CGe₁₄Si (P3m1, trigonal) / DFT (PBEsol) / density of states within about 0.4 eV of the Fermi level: 0.101 states/eV per atom
Hf2TaCo9 (R-3m), +2.25% biaxial strain in the (0001) plane / rMS-RPBEl / density of states within about 0.4 eV of the Fermi level: 1.406 states/eV per atom
C14 TaCr₂ / vdW-DF3-opt1 / density of states within about 0.4 eV of the Fermi level: 1.020 states/eV per atom
Y₅S₇ (C2/m, monoclinic) / vdW-DF-cx / density of states within about 0.4 eV of the Fermi level: 0.179 states/eV per atom